manganese palladium boride Mn2Pd6B [Fm-3m, No. 225], neutral Mn vacancy (V(Mn)), Mn-rich by r²SCAN -> energy of formation 2.49 eV
Ti3GeO8 [P4122, No. 91] by r²SCAN -> shear modulus μ 68 GPa, Young's modulus 184 GPa
hafnium bismuth hydride Hf5Bi2H4 [I4/mmm, No. 139] by r²SCAN -> E_f -0.36 eV atom⁻¹
Nb2Au2Hg7Pb5S4 [Pm, No. 6] by r²SCAN -> calculated band gap E_g 0.00 eV